First-principles data

compound & symmetry & method & atomic volume [Å³ per atom] \\
\hline
Hf2ZrPt3Ni3Zn3 & Imm2 & GGA-PBEsol & 14.9 \\